AlVO4 [Pnc2, #30], neutral O vacancy (Vac_{O}) (next to 1 Al and 1 V), 24-site supercell
functional: r2SCAN
theoretical gap between filled and empty levels: 0.364 eV

Al2V2O7 [C2/c], neutral O vacancy (site 2 of 4), 44-atom cell
functional: PBEsol
theoretical gap between filled and empty levels: 0.058 eV